Relaxed structures from a DFT study of interstitial B at the metastable form of the coincidence interface of RuAl(110) with O-terminated α-quartz SiO2(0001)

They can include metastable forms and reference structures, such as a clean host or a free molecule. Learned potentials proposed many of the starting structures, and made any amorphous part.

A periodic cell (Al66BO72Ru66Si30), relaxed in r2SCAN with the first 38 atoms held:
235
Lattice="0 8.4365 0 -14.9137 0 0 -0.3775 -0.368 24.6038" pbc="T T T"
Si -12.149 1.539 21.187
Si -7.109 1.477 21.15
Si -4.589 5.694 21.161
Si -9.642 5.775 21.164
Si -2.191 1.655 21.312
Si -14.53 5.957 21.252
O -5.841 2.028 22.003
O -3.254 6.054 22.018
O -13.243 0.809 22.143
O -10.845 1.827 22.109
O -10.687 4.999 22.146
O -5.65 5.104 22.238
O -13.221 6.101 22.187
O -8.434 6.204 22.179
O -8.008 0.705 22.294
O -0.905 1.721 22.322
O -3.345 1.263 22.426
O -0.666 5.483 22.448
Al -5.066 1.272 23.49
Al -14.29 1.354 23.508
Al -2.251 5.518 23.451
Ru -9.938 3.483 23.61
Ru -6.444 3.463 23.625
Al -11.145 5.762 23.739
Ru -9.379 7.643 23.668
Ru -12.75 7.711 23.694
Ru -3.587 7.673 23.72
Al -10.987 1.09 23.755
Al -8.199 1.656 23.828
Ru -0.695 3.489 23.822
Al -8.128 5.328 23.751
Al -14.022 5.457 23.793
Ru -6.732 7.784 23.785
Al -2.129 1.328 23.922
Ru -3.637 3.45 23.909
Al -5.231 5.747 23.873
Ru -0.716 7.587 23.914
Ru -12.616 3.34 23.998
Ru -6.241 1.713 1.111
Ru -12.245 1.816 1.058
Ru -3.239 5.907 1.12
Ru -9.241 5.957 1.144
Ru -9.257 1.726 1.189
Ru -0.243 1.701 1.206
Ru -3.334 1.758 1.194
Al -7.759 3.842 1.173
Ru -12.216 5.924 1.18
Ru -6.296 5.965 1.187
Ru -0.345 6.008 1.151
Al -10.736 8.051 1.164
Al -4.753 8.053 1.21
Al -1.741 3.816 1.3
Al -13.818 3.893 1.329
Al -10.632 3.872 1.316
Al -4.844 3.863 1.26
Al -13.649 8.061 1.266
Al -7.778 8.064 1.265
Al -1.86 8.104 1.287
Al -13.688 1.724 3.322
Al -10.759 1.736 3.304
Al -7.729 1.712 3.298
Al -4.81 1.737 3.31
Al -1.791 1.719 3.306
Ru -12.229 3.841 3.34
Ru -9.218 3.821 3.347
Ru -6.292 3.849 3.315
Ru -3.282 3.826 3.327
Al -10.72 5.939 3.295
Al -4.744 5.938 3.276
Al -13.731 5.953 3.305
Al -7.782 5.963 3.307
Al -1.809 5.953 3.321
Ru -6.256 8.046 3.327
Ru -12.205 8.05 3.314
Ru -9.263 8.066 3.321
Ru -3.305 8.061 3.329
Ru -0.289 8.055 3.323
Ru -0.307 3.834 3.382
Ru -12.232 1.707 5.441
Ru -9.247 1.726 5.44
Ru -6.253 1.722 5.445
Ru -3.296 1.716 5.413
Ru -0.29 1.727 5.421
Al -10.77 3.82 5.446
Al -7.741 3.827 5.448
Al -4.764 3.834 5.402
Ru -12.227 5.94 5.412
Ru -9.26 5.924 5.422
Ru -6.243 5.946 5.397
Ru -3.283 5.949 5.436
Ru -0.313 5.931 5.42
Al -13.723 8.041 5.434
Al -10.724 8.046 5.448
Al -7.763 8.05 5.439
Al -1.784 8.053 5.412
Al -13.688 3.828 5.469
Al -1.813 3.828 5.467
Al -4.778 8.05 5.455
Al -7.727 5.907 7.409
Al -10.778 1.708 7.524
Al -7.721 1.733 7.513
Al -1.799 1.738 7.476
Ru -6.24 3.818 7.549
Ru -3.321 3.834 7.545
Ru -0.276 3.822 7.544
Al -13.748 5.937 7.477
Al -10.762 5.929 7.498
Al -4.772 5.96 7.531
Ru -3.249 8.044 7.528
Ru -0.327 8.043 7.535
Al -13.737 1.709 7.558
Al -4.743 1.701 7.584
Ru -12.227 3.821 7.635
Ru -9.228 3.812 7.575
Al -1.782 5.928 7.579
Ru -12.234 8.03 7.551
Ru -9.201 8.04 7.641
Ru -6.288 8.053 7.616
B -7.755 7.672 9.177
Al -1.782 3.943 9.486
Al -13.766 8.058 9.532
Ru -9.316 1.564 9.608
Ru -9.223 5.987 9.568
Ru -6.362 5.971 9.614
Al -4.608 8.099 9.578
Al -13.794 3.732 9.711
Al -10.546 3.752 9.703
Ru -7.743 3.777 9.67
Al -4.824 3.824 9.651
Ru -12.337 5.84 9.7
Al -10.954 7.986 9.695
Al -1.78 7.962 9.66
Ru -12.263 1.695 9.809
Ru -6.238 1.655 9.772
Ru -0.433 1.714 9.773
Ru -3.149 1.781 9.772
Ru -3.35 5.933 9.773
Ru -0.201 5.925 9.816
Ru -6.924 8.158 11.122
Ru -10.68 5.85 11.524
Ru -9.199 8.004 11.529
Al -7.943 2.151 11.586
Al -7.872 5.502 11.624
Al -4.918 6.127 11.584
Ru -12.009 3.746 11.701
Al -1.874 5.752 11.739
Al -13.862 1.265 11.836
Ru -10.733 1.754 11.798
Al -4.607 1.796 11.822
Al -1.259 2.717 11.843
Al -13.488 6.382 12.081
O -4.552 3.301 12.75
O -2.064 4.107 12.727
O -5.828 7.115 12.758
O -14.334 8.124 12.779
O -8.788 2.608 13.041
O -13.49 4.756 12.951
O -11.975 6.78 13.027
O -10.203 0.274 13.119
O -14.754 2.467 13.06
O -1.66 6.77 13.121
O -4.378 0.737 13.206
O -7.562 4.936 13.227
Si -3.392 3.809 13.717
Si -0.673 7.776 13.841
Si -5.431 8.219 13.919
Si -13.959 3.602 13.984
Si -8.307 3.78 14.046
Si -11.158 7.747 14.026
O -1.503 0.61 14.408
O -3.98 5.134 14.417
O -6.742 0.576 14.479
O -12.198 0.263 14.81
O -12.783 2.832 14.803
O -9.589 4.404 14.825
O -2.798 2.835 14.857
O -14.889 4.387 15.043
O -7.3 3.11 15.131
O -10.212 6.962 15.072
O -14.868 7.066 15.108
O -4.834 7.436 15.2
Si -2.082 1.581 15.569
Si -12.252 1.592 15.721
Si -7.009 1.627 15.692
Si -4.37 5.996 15.732
Si -9.604 5.672 15.827
Si -14.548 5.718 15.912
O -10.789 1.876 16.332
O -12.987 5.768 16.318
O -8.102 5.951 16.36
O -0.821 2.043 16.472
O -3.146 0.935 16.598
O -8.261 1.122 16.584
O -5.675 1.746 16.59
O -5.536 5.33 16.645
O -3.016 6.167 16.586
O -13.271 1.301 16.936
O -10.532 5.294 17.094
O -0.509 5.613 17.252
Si -9.637 1.409 17.378
Si -6.958 5.509 17.419
Si -4.46 1.22 17.496
Si -14.718 1.513 17.604
Si -12.037 5.525 17.605
Si -2.036 5.664 17.749
O -10.049 0.028 18.132
O -4.845 -0.162 18.221
O -0.332 0.121 18.238
O -7.362 4.139 18.192
O -2.461 4.192 18.231
O -12.547 4.211 18.386
O -9.464 2.595 18.46
O -6.861 6.668 18.545
O -12.067 6.806 18.593
O -4.193 2.315 18.662
O -14.603 2.597 18.796
O -2.084 6.697 18.987
Si -3.418 3.54 19.346
Si -8.458 3.577 19.257
Si -5.914 7.725 19.298
Si -11.025 7.848 19.269
Si -13.579 3.638 19.482
Si -1.119 7.887 19.476
O -6.79 0.49 19.914
O -11.872 0.629 19.893
O -4.417 4.653 19.932
O -9.236 4.815 19.931
O -14.456 4.833 20.116
O -2.069 0.535 20.186
O -7.804 2.762 20.478
O -10.221 7.119 20.463
O -5.127 7.069 20.53
O -2.51 3.053 20.603
O -14.988 7.34 20.578
O -12.764 2.943 20.676

A periodic cell (Al66O72Ru66Si30), relaxed in r2SCAN with the first 38 atoms held:
234
Lattice="0 8.4365 0 -14.9137 0 0 -0.3775 -0.368 24.6038" pbc="T T T"
Si -12.149 1.539 21.187
Si -7.109 1.477 21.15
Si -4.589 5.694 21.161
Si -9.642 5.775 21.164
Si -2.191 1.655 21.312
Si -14.53 5.957 21.252
O -5.841 2.028 22.003
O -3.254 6.054 22.018
O -13.243 0.809 22.143
O -10.845 1.827 22.109
O -10.687 4.999 22.146
O -5.65 5.104 22.238
O -13.221 6.101 22.187
O -8.434 6.204 22.179
O -8.008 0.705 22.294
O -0.905 1.721 22.322
O -3.345 1.263 22.426
O -0.666 5.483 22.448
Al -5.066 1.272 23.49
Al -14.29 1.354 23.508
Al -2.251 5.518 23.451
Ru -9.938 3.483 23.61
Ru -6.444 3.463 23.625
Al -11.145 5.762 23.739
Ru -9.379 7.643 23.668
Ru -12.75 7.711 23.694
Ru -3.587 7.673 23.72
Al -10.987 1.09 23.755
Al -8.199 1.656 23.828
Ru -0.695 3.489 23.822
Al -8.128 5.328 23.751
Al -14.022 5.457 23.793
Ru -6.732 7.784 23.785
Al -2.129 1.328 23.922
Ru -3.637 3.45 23.909
Al -5.231 5.747 23.873
Ru -0.716 7.587 23.914
Ru -12.616 3.34 23.998
Ru -6.243 1.71 1.112
Ru -12.245 1.816 1.058
Ru -3.24 5.909 1.119
Ru -9.241 5.957 1.146
Ru -0.346 6.012 1.148
Ru -9.259 1.724 1.191
Ru -0.244 1.699 1.203
Ru -3.335 1.758 1.193
Al -7.762 3.842 1.179
Ru -12.216 5.926 1.181
Ru -6.298 5.966 1.189
Al -10.737 8.05 1.166
Al -4.755 8.053 1.213
Al -1.741 3.817 1.297
Al -13.819 3.893 1.328
Al -10.632 3.873 1.317
Al -4.847 3.863 1.258
Al -13.645 8.061 1.274
Al -7.782 8.064 1.271
Al -1.865 8.105 1.293
Al -13.693 1.722 3.316
Al -10.759 1.739 3.306
Al -7.735 1.714 3.297
Al -4.812 1.736 3.309
Al -1.792 1.719 3.302
Ru -12.233 3.841 3.338
Ru -6.29 3.846 3.317
Ru -3.282 3.826 3.323
Al -10.716 5.934 3.297
Al -4.744 5.937 3.271
Al -13.736 5.954 3.298
Al -7.789 5.958 3.307
Al -1.812 5.954 3.316
Ru -12.196 8.048 3.329
Ru -6.261 8.045 3.337
Ru -9.27 8.067 3.336
Ru -3.314 8.062 3.338
Ru -0.292 8.055 3.326
Ru -9.225 3.819 3.352
Ru -0.31 3.835 3.378
Ru -12.24 1.702 5.431
Ru -9.245 1.727 5.444
Ru -6.258 1.72 5.439
Ru -3.298 1.713 5.41
Ru -0.294 1.728 5.42
Al -10.78 3.822 5.441
Al -7.745 3.828 5.438
Al -4.758 3.833 5.39
Ru -9.259 5.926 5.434
Ru -6.243 5.946 5.388
Ru -0.319 5.934 5.414
Ru -12.232 5.951 5.403
Ru -3.289 5.955 5.433
Al -13.727 8.044 5.444
Al -1.788 8.055 5.415
Al -13.696 3.831 5.462
Al -1.816 3.83 5.462
Al -10.699 8.048 5.511
Al -7.776 8.046 5.463
Al -4.8 8.054 5.492
Al -7.703 5.909 7.411
Al -10.818 1.731 7.493
Al -7.706 1.742 7.518
Al -1.803 1.742 7.473
Ru -6.228 3.815 7.521
Ru -3.323 3.839 7.539
Ru -0.283 3.825 7.542
Al -13.76 5.948 7.461
Al -10.797 5.917 7.48
Al -4.776 5.967 7.523
Ru -3.247 8.046 7.533
Ru -0.334 8.047 7.54
Al -13.747 1.71 7.558
Al -4.739 1.698 7.578
Ru -12.247 3.829 7.627
Ru -9.235 3.813 7.565
Al -1.786 5.932 7.578
Ru -12.239 8.034 7.574
Ru -6.302 8.051 7.625
Ru -9.199 8.038 7.777
Ru -9.356 1.542 9.539
Al -1.792 3.949 9.488
Ru -9.254 5.974 9.511
Al -13.787 8.077 9.538
Ru -7.73 3.805 9.633
Al -4.825 3.832 9.64
Ru -6.346 5.95 9.618
Al -4.631 8.107 9.57
Al -13.811 3.72 9.714
Al -10.55 3.763 9.686
Ru -12.398 5.842 9.691
Al -1.787 7.959 9.666
Ru -12.27 1.71 9.805
Ru -6.239 1.674 9.765
Ru -0.452 1.716 9.783
Ru -3.147 1.783 9.76
Ru -3.354 5.941 9.772
Ru -0.208 5.925 9.813
Al -11.007 7.985 9.769
Ru -6.907 8.097 11.084
Al -7.955 2.144 11.518
Ru -10.664 5.878 11.467
Ru -9.158 8.006 11.502
Al -7.9 5.532 11.599
Al -4.92 6.122 11.59
Ru -12.002 3.756 11.675
Al -1.878 5.759 11.735
Al -13.841 1.274 11.836
Ru -10.715 1.756 11.79
Al -4.635 1.806 11.804
Al -1.226 2.739 11.854
Al -13.444 6.403 12.1
O -4.543 3.313 12.729
O -2.054 4.115 12.728
O -5.849 7.146 12.729
O -14.312 8.125 12.78
O -8.766 2.62 12.991
O -13.462 4.777 12.96
O -11.928 6.797 13.023
O -10.148 0.292 13.121
O -14.725 2.483 13.062
O -1.648 6.78 13.112
O -4.39 0.758 13.196
O -7.538 4.943 13.187
Si -3.389 3.813 13.707
Si -0.661 7.783 13.835
Si -5.445 -0.199 13.901
Si -13.934 3.62 13.987
Si -8.291 3.789 14.004
Si -11.114 7.77 14.018
O -1.491 0.622 14.393
O -3.983 5.137 14.404
O -6.757 0.583 14.468
O -12.169 0.283 14.789
O -2.798 2.839 14.849
O -12.761 2.851 14.808
O -9.576 4.42 14.779
O -14.88 4.395 15.04
O -7.3 3.118 15.104
O -10.189 6.979 15.078
O -14.866 7.076 15.108
O -4.844 7.436 15.17
Si -2.08 1.584 15.559
Si -12.239 1.6 15.716
Si -7.009 1.64 15.679
Si -4.372 6.005 15.717
Si -9.594 5.668 15.806
Si -14.545 5.727 15.911
O -10.784 1.883 16.343
O -12.985 5.776 16.319
O -8.095 5.935 16.351
O -0.824 2.046 16.469
O -3.147 0.932 16.581
O -8.252 1.139 16.585
O -5.667 1.757 16.566
O -5.529 5.338 16.641
O -3.015 6.178 16.568
O -13.273 1.295 16.916
O -10.528 5.275 17.064
O -0.512 5.62 17.247
Si -9.628 1.417 17.383
Si -6.952 5.509 17.415
Si -4.46 1.226 17.48
Si -14.714 1.516 17.595
Si -12.024 5.524 17.595
Si -2.041 5.674 17.738
O -10.031 0.038 18.141
O -4.852 -0.153 18.209
O -0.327 0.127 18.238
O -7.349 4.141 18.196
O -2.468 4.205 18.225
O -12.536 4.217 18.386
O -9.458 2.606 18.462
O -6.862 6.674 18.536
O -4.187 2.319 18.647
O -12.042 6.807 18.58
O -14.592 2.604 18.782
O -2.089 6.708 18.975
Si -3.417 3.542 19.34
Si -8.449 3.583 19.258
Si -5.913 7.729 19.291
Si -11.014 7.853 19.269
Si -13.572 3.642 19.477
Si -1.119 7.89 19.472
O -6.788 0.491 19.914
O -11.87 0.627 19.893
O -4.419 4.647 19.936
O -9.231 4.821 19.928
O -14.452 4.833 20.115
O -2.068 0.534 20.187
O -7.802 2.765 20.481
O -10.219 7.121 20.468
O -5.123 7.066 20.518
O -2.508 3.05 20.595
O -14.99 7.338 20.574
O -12.762 2.942 20.673

A periodic cell (Al66O72Ru66Si30), relaxed in r2SCAN with the first 38 atoms held:
234
Lattice="0 8.4365 0 -14.9137 0 0 -0.3775 -0.368 24.6038" pbc="T T T"
Si -12.149 1.539 21.187
Si -7.109 1.477 21.15
Si -4.589 5.694 21.161
Si -9.642 5.775 21.164
Si -2.191 1.655 21.312
Si -14.53 5.957 21.252
O -5.841 2.028 22.003
O -3.254 6.054 22.018
O -13.243 0.809 22.143
O -10.845 1.827 22.109
O -10.687 4.999 22.146
O -5.65 5.104 22.238
O -13.221 6.101 22.187
O -8.434 6.204 22.179
O -8.008 0.705 22.294
O -0.905 1.721 22.322
O -3.345 1.263 22.426
O -0.666 5.483 22.448
Al -5.066 1.272 23.49
Al -14.29 1.354 23.508
Al -2.251 5.518 23.451
Ru -9.938 3.483 23.61
Ru -6.444 3.463 23.625
Al -11.145 5.762 23.739
Ru -9.379 7.643 23.668
Ru -12.75 7.711 23.694
Ru -3.587 7.673 23.72
Al -10.987 1.09 23.755
Al -8.199 1.656 23.828
Ru -0.695 3.489 23.822
Al -8.128 5.328 23.751
Al -14.022 5.457 23.793
Ru -6.732 7.784 23.785
Al -2.129 1.328 23.922
Ru -3.637 3.45 23.909
Al -5.231 5.747 23.873
Ru -0.716 7.587 23.914
Ru -12.616 3.34 23.998
Ru -6.24 1.719 1.112
Ru -12.247 1.819 1.06
Ru -3.239 5.911 1.118
Ru -9.243 5.961 1.142
Ru -9.26 1.73 1.189
Ru -0.244 1.706 1.208
Ru -3.335 1.761 1.194
Al -7.762 3.845 1.171
Ru -12.217 5.929 1.183
Ru -6.297 5.967 1.185
Ru -0.342 6.01 1.15
Al -10.741 8.054 1.161
Al -4.753 8.057 1.206
Al -1.741 3.82 1.302
Al -13.816 3.896 1.332
Al -10.636 3.877 1.318
Al -4.843 3.867 1.26
Al -13.655 8.064 1.266
Al -7.779 8.07 1.262
Al -1.855 8.107 1.285
Al -13.688 1.733 3.327
Al -10.766 1.746 3.305
Al -7.732 1.718 3.297
Al -4.807 1.746 3.318
Al -1.795 1.73 3.31
Ru -9.219 3.829 3.348
Ru -3.285 3.837 3.33
Ru -12.23 3.852 3.346
Ru -6.295 3.857 3.314
Al -10.718 5.947 3.302
Al -4.745 5.948 3.269
Al -13.736 5.961 3.309
Al -7.794 5.975 3.298
Al -1.797 5.959 3.309
Ru -12.212 8.058 3.31
Ru -9.272 8.078 3.309
Ru -6.254 8.057 3.317
Ru -3.297 8.069 3.321
Ru -0.293 8.066 3.331
Ru -0.307 3.839 3.384
Ru -12.236 1.724 5.45
Ru -3.294 1.738 5.427
Ru -0.294 1.734 5.428
Ru -9.255 1.75 5.436
Al -10.771 3.838 5.449
Al -4.767 3.849 5.406
Ru -9.256 5.934 5.436
Ru -0.317 5.947 5.427
Ru -12.229 5.951 5.417
Ru -6.26 5.953 5.375
Ru -3.266 5.955 5.413
Al -13.725 8.054 5.441
Al -10.748 8.06 5.423
Al -7.774 8.068 5.403
Al -4.749 8.068 5.414
Al -1.795 8.068 5.429
Ru -6.26 1.749 5.45
Al -13.699 3.842 5.475
Al -7.744 3.844 5.459
Al -1.808 3.838 5.473
Al -4.761 5.967 7.427
Al -10.769 1.733 7.549
Al -7.742 1.727 7.525
Al -1.805 1.747 7.488
Al -13.752 5.949 7.479
Al -10.752 5.938 7.526
Al -7.705 5.965 7.462
Ru -9.291 8.046 7.523
Ru -6.216 8.08 7.474
Ru -3.258 8.066 7.549
Ru -0.334 8.052 7.549
Al -13.743 1.725 7.561
Al -4.748 1.738 7.603
Ru -12.227 3.844 7.636
Ru -9.227 3.835 7.584
Ru -6.244 3.839 7.58
Ru -3.325 3.846 7.554
Ru -0.288 3.836 7.557
Al -1.798 5.947 7.594
Ru -12.244 8.042 7.56
Al -7.739 8.06 9.352
Al -1.804 3.964 9.499
Al -13.761 8.078 9.54
Ru -7.752 3.953 9.645
Ru -6.118 6.009 9.634
Al -4.716 8.161 9.606
Ru -9.282 1.682 9.673
Al -13.795 3.75 9.708
Al -10.589 3.804 9.701
Al -4.822 3.778 9.714
Ru -12.325 5.889 9.717
Ru -9.175 5.975 9.703
Ru -3.434 5.95 9.698
Al -10.875 8.037 9.669
Al -1.807 7.951 9.67
Ru -12.272 1.714 9.804
Ru -6.295 1.712 9.79
Ru -0.438 1.719 9.78
Ru -3.146 1.767 9.798
Ru -0.196 5.935 9.821
Ru -10.717 5.86 11.54
Ru -6.845 8.217 11.545
Ru -9.154 8.02 11.572
Al -7.825 2.468 11.668
Ru -12.051 3.727 11.698
Al -1.876 5.729 11.695
Al -13.881 1.272 11.843
Al -4.656 1.627 11.801
Ru -10.748 1.751 11.797
Al -1.297 2.703 11.844
Al -6.972 5.608 11.895
Al -13.493 6.371 12.091
O -2.162 4.093 12.693
O -4.953 0.16 12.781
O -7.308 4.129 12.8
O -14.374 8.116 12.773
O -4.451 2.818 13.049
O -13.503 4.741 12.96
O -10.273 0.273 13.107
O -8.966 2.425 13.081
O -14.783 2.463 13.081
O -12.004 6.757 13.088
O -1.729 6.765 13.075
O -6.637 6.717 13.263
Si -3.377 3.708 13.792
Si -0.736 7.762 13.806
Si -13.971 3.591 13.999
Si -8.334 3.607 13.974
Si -11.205 7.774 14.045
Si -5.8 7.914 13.984
O -1.589 0.592 14.371
O -4.085 5.004 14.427
O -9.408 4.686 14.502
O -6.825 0.547 14.644
O -12.251 0.289 14.822
O -12.791 2.85 14.849
O -2.62 2.916 14.979
O -14.909 4.384 15.045
O -14.943 7.058 15.084
O -10.224 7.067 15.124
O -7.466 3.067 15.22
O -4.87 7.358 15.177
Si -2.019 1.565 15.601
Si -12.221 1.609 15.744
Si -9.57 5.732 15.739
Si -4.402 5.916 15.721
Si -7.016 1.632 15.818
Si -14.577 5.726 15.896
O -10.712 1.865 16.278
O -13.012 5.801 16.287
O -0.697 1.929 16.446
O -8.111 5.975 16.382
O -3.11 0.946 16.623
O -5.619 1.838 16.59
O -3.037 6.115 16.552
O -5.564 5.286 16.668
O -8.189 1.128 16.801
O -10.558 5.164 16.893
O -13.155 1.316 17.028
O -0.521 5.62 17.246
Si -9.645 1.418 17.43
Si -6.979 5.494 17.442
Si -4.436 1.239 17.505
Si -12.015 5.482 17.521
Si -14.635 1.478 17.64
Si -2.05 5.662 17.733
O -4.886 -0.151 18.181
O -10.075 0.038 18.152
O -7.408 4.115 18.181
O -2.455 4.195 18.247
O -15.172 0.092 18.272
O -12.548 4.186 18.321
O -9.554 2.618 18.507
O -11.979 6.735 18.542
O -6.862 6.643 18.571
O -4.165 2.298 18.699
O -14.601 2.598 18.803
O -2.105 6.727 18.946
Si -8.492 3.57 19.267
Si -5.915 7.725 19.294
Si -11.035 7.826 19.278
Si -3.406 3.543 19.365
Si -13.558 3.644 19.458
Si -1.121 7.887 19.474
O -6.788 0.486 19.918
O -11.913 0.581 19.909
O -4.421 4.648 19.935
O -9.244 4.83 19.921
O -14.418 4.849 20.099
O -2.064 0.556 20.163
O -7.818 2.754 20.473
O -10.223 7.124 20.478
O -5.102 7.073 20.511
O -12.729 2.945 20.642
O -2.5 3.067 20.624
O -15.023 7.333 20.598

A slab (Al66BO72Ru66Si30, net moment 5.8 μB), relaxed in r2SCAN with the first 38 atoms held:
235
Lattice="0 8.4365 0 -14.9137 0 0 0 0 36.83" pbc="T T F"
Si -7.109 1.477 15.143
Si -12.149 1.539 15.18
Si -4.589 5.694 15.153
Si -9.642 5.775 15.157
Si -14.53 5.957 15.245
Si -2.191 1.655 15.305
O -5.841 2.028 15.995
O -3.254 6.054 16.011
O -13.243 0.809 16.136
O -10.845 1.827 16.102
O -10.687 4.999 16.139
O -5.65 5.104 16.231
O -13.221 6.101 16.18
O -8.434 6.204 16.172
O -8.008 0.705 16.287
O -0.905 1.721 16.315
O -3.345 1.263 16.419
O -0.666 5.483 16.441
Al -2.251 5.518 17.443
Al -5.066 1.272 17.483
Al -14.29 1.354 17.501
Ru -9.938 3.483 17.603
Ru -6.444 3.463 17.618
Al -10.987 1.09 17.748
Al -8.128 5.328 17.744
Al -11.145 5.762 17.732
Ru -9.379 7.643 17.661
Ru -12.75 7.711 17.687
Ru -3.587 7.673 17.713
Al -8.199 1.656 17.82
Ru -0.695 3.489 17.815
Al -14.022 5.457 17.786
Ru -6.732 7.784 17.778
Al -2.129 1.328 17.915
Ru -3.637 3.45 17.902
Al -5.231 5.747 17.865
Ru -0.716 7.587 17.907
Ru -12.616 3.34 17.99
O -3.821 2.892 6.539
O -10.695 7.764 6.498
O -8.731 2.83 6.587
O -1.264 7.032 6.573
O -6.33 7.068 6.593
O -13.498 3.032 6.666
O -4.758 2.113 7.599
O -12.02 5.124 7.565
O -2.284 6.342 7.617
O -9.629 2.01 7.651
O -7.225 6.279 7.683
O -12.545 6.459 7.763
Si -13.148 3.914 7.93
Si -11.301 7.564 7.98
Si -8.736 3.277 8.14
Si -3.821 3.35 8.089
Si -6.302 7.538 8.138
Si -1.308 7.548 8.105
O -1.893 0.548 8.483
O -12.092 0.378 8.632
O -4.467 4.713 8.588
O -6.962 0.452 8.654
O -9.454 4.585 8.673
O -14.401 4.666 8.664
O -12.458 2.996 9.101
O -7.485 2.982 9.123
O -2.606 3.001 9.09
O -10.189 7.081 9.074
O -5.051 7.221 9.111
O -0.147 7.215 9.167
Si -12.057 1.571 9.706
Si -2.03 1.615 9.683
Si -4.547 5.823 9.748
Si -6.997 1.594 9.786
Si -14.495 5.814 9.769
Si -9.588 5.758 9.759
O -10.56 1.694 10.327
O -0.613 1.909 10.381
O -8.134 6.032 10.435
O -5.543 1.826 10.461
O -13.072 6.061 10.487
O -3.117 6.085 10.458
O -3.046 1.03 10.809
O -8.038 1.142 10.942
O -13.062 1.202 10.947
O -5.605 5.308 10.86
O -0.61 5.37 10.947
O -10.581 5.279 10.954
Si -9.539 1.324 11.506
Si -4.47 1.254 11.524
Si -7.06 5.506 11.522
Si -14.528 1.446 11.556
Si -12.03 5.562 11.596
Si -2.06 5.598 11.579
O -4.973 8.287 12.148
O -7.489 4.095 12.196
O -2.527 4.18 12.199
O -9.948 8.375 12.235
O -0.192 0.1 12.255
O -12.523 4.219 12.346
O -9.568 2.527 12.596
O -4.301 2.311 12.748
O -14.514 2.571 12.731
O -6.953 6.622 12.694
O -11.962 6.726 12.717
O -2 6.704 12.777
Si -8.537 3.542 13.297
Si -3.448 3.535 13.341
Si -5.948 7.715 13.303
Si -10.984 7.83 13.34
Si -13.544 3.64 13.443
Si -1.098 7.883 13.409
O -6.798 0.495 13.923
O -11.862 0.62 13.9
O -4.43 4.652 13.942
O -9.295 4.821 13.919
O -14.431 4.824 14.111
O -2.048 0.527 14.164
O -7.825 2.78 14.525
O -5.089 7.087 14.512
O -2.516 3.05 14.593
O -10.2 7.173 14.586
O -0.129 7.316 14.581
O -12.749 2.947 14.666
Ru -6.613 1.348 19.708
Ru -12.629 1.455 19.654
Ru -3.617 5.544 19.722
Ru -9.619 5.592 19.741
Ru -0.627 1.336 19.805
Ru -9.634 1.361 19.78
Ru -3.713 1.393 19.792
Al -8.132 3.477 19.762
Ru -12.595 5.541 19.767
Ru -6.674 5.601 19.784
Ru -0.726 5.643 19.751
Al -11.116 7.684 19.75
Al -5.127 7.687 19.807
Al -14.215 3.524 19.937
Al -11 3.503 19.913
Al -5.218 3.501 19.858
Al -2.128 3.452 19.9
Al -14.036 7.694 19.86
Al -8.155 7.7 19.859
Al -2.237 7.739 19.889
Al -8.111 1.349 21.875
Al -14.086 1.369 21.925
Al -11.136 1.383 21.883
Al -5.171 1.377 21.912
Al -2.175 1.36 21.908
Ru -12.609 3.486 21.93
Ru -9.583 3.468 21.935
Ru -6.668 3.485 21.917
Ru -3.668 3.472 21.94
Al -14.121 5.593 21.902
Al -11.094 5.578 21.896
Al -8.158 5.609 21.9
Al -5.128 5.579 21.873
Al -2.183 5.594 21.928
Ru -12.589 7.693 21.895
Ru -9.649 7.706 21.904
Ru -6.63 7.69 21.919
Ru -3.678 7.696 21.933
Ru -0.673 7.697 21.934
Ru -0.701 3.477 21.98
Ru -12.61 1.369 24.009
Ru -9.63 1.378 24.001
Ru -6.64 1.369 24.01
Ru -3.66 1.368 24.033
Ru -0.691 1.37 24.039
Al -14.107 3.477 24.045
Al -11.108 3.481 24.028
Al -5.155 3.473 24.046
Ru -12.615 5.586 23.997
Ru -9.623 5.58 24.025
Ru -6.63 5.585 23.996
Ru -3.672 5.589 24.034
Ru -0.689 5.587 24.039
Al -14.096 7.697 24.036
Al -11.127 7.695 24.02
Al -8.15 7.696 24.007
Al -5.144 7.7 24.034
Al -2.169 7.693 24.049
Al -8.122 3.48 24.061
Al -2.195 3.48 24.082
Al -14.098 1.363 26.13
Al -11.144 1.381 26.084
Al -8.11 1.359 26.061
Al -5.152 1.375 26.135
Ru -12.611 3.48 26.113
Al -14.092 5.596 26.117
Al -11.152 5.58 26.081
Al -8.075 5.595 26.089
Al -5.172 5.578 26.133
Ru -12.615 7.7 26.144
Ru -9.662 7.693 26.132
Ru -6.625 7.698 26.107
Ru -3.661 7.701 26.15
Al -2.184 1.372 26.172
Ru -9.562 3.488 26.214
Ru -6.658 3.472 26.182
Ru -3.689 3.475 26.179
Ru -0.687 3.478 26.166
Al -2.197 5.584 26.172
Ru -0.68 7.695 26.163
Al -11.115 3.481 28.125
Al -8.158 7.722 28.067
Ru -9.653 1.336 28.16
Ru -6.682 1.373 28.246
Al -14.079 3.476 28.173
Al -2.163 3.488 28.197
Ru -9.655 5.643 28.162
Al -14.062 7.702 28.229
Al -5.136 7.659 28.197
Al -2.206 7.686 28.196
Ru -0.651 1.346 28.338
Ru -12.587 1.39 28.315
Al -5.239 3.491 28.288
Ru -12.578 5.574 28.297
Ru -6.675 5.621 28.327
Ru -3.715 5.556 28.315
Ru -0.631 5.608 28.314
Al -11.228 7.708 28.306
Ru -3.71 1.392 28.381
Ru -8.144 3.491 28.527
B -9.738 3.417 30.017
Al -2.175 5.564 30.138
Al -5.259 0.947 30.234
Al -2.149 1.389 30.179
Ru -6.989 7.591 30.183
Ru -10.83 1.485 30.315
Al -8.21 1.521 30.259
Al -14.081 1.78 30.297
Ru -12.309 3.483 30.323
Al -14.07 5.189 30.274
Al -8.279 5.302 30.321
Ru -10.862 5.497 30.287
Ru -9.539 7.684 30.264
